Simulation summary

Compound  Space group  Theory  k_film(633 nm)  Real part of the film's complex refractive index at 633 nm
YBi7Au4O18  P1, #1  r2SCAN with the gap of HSE06, with independent particles  0.00  2.55
CaTi2SnO6  Pmc2_1, #26  r2SCAN with the gap of HSE06, with independent particles  0.00  2.47